First-principles data

Calculations on the point defect Sn_Hf in hafnium tantalum nitride HfTa2N (space group P4/nmm) (1 in every 8 substituted) with LDA yield a density of states within about 0.4 eV of the Fermi energy of 0.699 states/eV per atom.

With r2SCAN, we obtain for a neutral Nb-on-Si antisite (site 1 of 3) in Ta2NbSi3C6 (space group P3m1) (36-atom cell) an average outward displacement of the defect's nearest neighbors of 0.141 Å and a maximum host-atom displacement Δr_max of 0.191 Å.

Calculations on the zirconium gold germanide ZrAuGe2 (space group P4/nmm) with PET-OMAD-S (machine-learned potential) yield an isotropic shear modulus μ (Hill approximation) of 53.80 GPa, a Young's modulus E in the Hill approximation of 140.9 GPa, an elastic constant C11 of 180.8 GPa, an elastic constant C12 of 119.2 GPa, an elastic constant C13 of 88.79 GPa and an elastic constant C33 of 161.9 GPa.

With PBEsol, we obtain for the point defect Ti_Sc (site 1 of 3) in scandium indium aluminum nitride Sc3In3AlN7 (space group R3m) (1 in every 9 substituted) a substitutional energy of 0.74 eV.

With HSE06, we obtain for a (111) slab of scandium nickel boride Sc2Ni6B (space group Fm-3m) (film 17.3 angstroms in thickness) (remark: doubtful: it includes the strain energy of another functional's geometry) a specific surface energy of 1.65 J/m².

Calculations on RuNi7 (space group Fm-3m) with PBEsol+DMFT yield a maximum PM-phase persistent d-shell moment of 0.433 μB and a highest instantaneous on-site magnetic moment of the d electrons of 1.589 μB.

With r2SCAN+rVV10, we obtain for the lanthanum cobalt copper oxide La2CoCuO6 (space group R-3) (remark: doubtful) a largest on-site spin moment of 2.659 μB.

Calculations on a beta-CNb2(10-10) slab (space group P-31m) (film 20.2 angstroms in thickness) with PBEsol yield a workfunction of 3.66 eV.

Calculations on the neutral point defect V_Ge in GeNi3PdSi3 (space group Pm) (32 atoms/cell) with HSE06 yield a density of states within about 0.4 eV of the Fermi energy of 0.215 states/eV per atom.

With GW (G0W0@r2SCAN), we obtain for an AgFSrTe(100) slab (space group P4/nmm) (film 6.4 angstroms in thickness) a theoretical minimum vertical band gap of 2.092 eV.

With HISS, we obtain for a (001)-oriented film of nickel bismuth telluride Ni3Bi2Te2 (slab thickness of about 12 Å, indexed in the ordered cell, Bi atoms nearest the surface replaced with As) a theoretical bandgap energy of 0.00 eV.

With r2SCAN+SOC, we obtain for a (010) slab of Ta-W-Mo compound Ta2W4Mo (space group Cm) (film 11.2 angstroms in thickness) (remark: doubtful: it includes the strain energy of another functional's geometry) a specific surface energy of 3.30 J/m².

With r2SCAN+SOC, we obtain for BiCSbY4 (space group Cmcm) (remark: doubtful: it includes the strain energy of another functional's geometry) a ΔE_f of -0.92 eV per atom.

With HSE06, we obtain for the (001) surface of MgAuAg3 (space group Cmcm) (8.1 Å film) a workfunction of 4.07 eV.

Calculations on the (110) surface of ScAu (space group Pm-3m) (4.7 Å film) with r2SCAN+SOC yield a density of states within about 0.2 eV of the Fermi energy of 0.802 states/eV per atom.

With r2SCAN, we obtain for a neutral Bi-on-Pd antisite in Ba5Pd2Bi (space group Fmmm) (32-atom cell, from the pure elements) a formation energy E_f of -1.50 eV.